DFT results

rev-vdW-DF2 run on CH3 adsorbed on the Hf/N-terminated HfN(100) surface (remark: this method missed its lab check on binding energies; the program warned about an electronic state) finished: harmonic Gibbs free energy of adsorption at 10 Pa and 200 °C = -1.36 eV, harmonic Gibbs free energy of adsorption at 10 Pa and 300 °C = -1.14 eV, harmonic Gibbs free energy of adsorption at 10 Pa and 400 °C = -0.92 eV
PBE0-D3(BJ) run on gaseous [LaEt3]2 finished: electric dipole moment = 0.14 D, HOMO eigenvalue = -5.06 eV, computed H-L gap = 4.66 eV, zero-point vibrational energy = 988.8 kJ mol⁻¹, S°_298 = 741 J/(mol K), harmonic vibrational frequency of the most intense IR band = 3054 cm^-1
r²SCAN on r²SCAN+rVV10 geometries run on clean (010)-oriented NiSi surface (Pnma convention, b shorter than a and c), C atom (in C8H13Pt; bonded to H, 2 C and Pt; one of 4 alike) of reacted Pt(MeCp)Me3 (split into C8H13Pt (on Si) and CH3 (on Si)), coverage 0.89 per nm² (remark: the thin slab distorts; the surface is metastable, as it has a lower form; other products may be lower) finished: Bader atomic charge q(C) in the electronic ground state = 0.03 e, range (max − min) of C 1s shifts over like atoms in the initial-state approximation = 0.30 eV
RPBE//rev-vdW-DF2 run on cyclo[C(CHCH)CCCHCH] adsorbed on Si-terminated NiSi2(111) (remark: the same calculation in rev-vdW-DF2 missed its lab check) finished: formation energy relative to CH4(g) and H2(g) = 10.59 eV
HSE06 on r²SCAN geometries run on non-crystalline InGaZnO4, In atom (neighbours O at 2.13, 2.16, 2.17, 2.17, 2.18 and 2.20 Å; nearest metal In at 3.09 Å; 4.69 Å from the defect) at an O vacancy (charge +1; the missing O was bonded to 3 In and 1 Ga; nearest metals In at 2.0 Å, In at 2.1 Å, In at 2.4 Å, Ga at 2.4 Å and Ga at 2.9 Å) (remark: not checked against measurements; a learned potential made the glass; this method's Ga and In couplings were 30 to 70% too small in two measured radicals; the isotropic part lacks core polarization; this form is never the stable one in HSE06) finished: isotropic part of the ¹¹⁵In hyperfine tensor = 93.0 MHz, weakest principal hyperfine coupling to the indium-115 nucleus = 89.0 MHz, ¹¹⁵In HFCC (intermediate-magnitude principal component) = 90.0 MHz, principal ¹¹⁵In hyperfine coupling constant of greatest magnitude = 99.0 MHz
r²SCAN+rVV10 run on SiCl4 on amorphous HfO2 with 6.7 OH/nm², coverage 0.84 per nm², intact (remark: one small patch, and a learned potential made the glass; at best metastable, as a reacted form is lower in r2SCAN+rVV10) finished: E_def(surface) = 2.08 eV, E(adsorbate in adsorbed geometry) − E(relaxed free adsorbate) = 3.60 eV, adsorbate-surface interaction energy relative to the deformed fragments = -7.16 eV, nonlocal correlation contribution to the adsorption energy (dispersion) = -0.51 eV, zero-point energy change upon adsorption (ΔZPE) = 0.03 eV, highest harmonic wavenumber of the adsorbate = 659 cm^-1
optB88-vdW//r²SCAN+rVV10 run on pristine W(110), HfCl4 adsorbed on a full inhibitor layer of butanethiol (bound by BuSH → C4H9* + S* + ½ H2; 2.7 per nm²), less one molecule per cell,, 1.48 nm² cell (remark: not checked against measurements) finished: E_ads of the molecule (negative = bound) = -1.93 eV
RPBE ΔSCF on r²SCAN+rVV10 geometries run on bare Mo(110) surface, Cl atom (in Cl2Mo; bonded to Mo, and to 2 Mo of the surface) of the adsorbed product of the step MoCl3* → MoCl2* + Cl* (earlier: MoCl5 dissociates at its bond to Cl, then the fragment gives Cl to the face), coverage 0.89 per nm² (remark: not checked against measurements; the product may have lower forms) finished: Cl 2p3/2 BE shift (after adding the work function of the surface without adsorbates, reference: Cl attached to H in HCl vapor) = -3.42 eV